{"formula": "tetragonal MgHfN₂", "sg": "I4₁/amd", "xc": "hybrid DFT (HSE06)", "calculated band-gap energy [eV]": 1.8}
{"formula": "tetragonal Cd₅S₃Te₂", "sg": "I4̄m2", "xc": "hybrid DFT (HSE06)", "calculated minimum direct band gap [eV]": 1.366}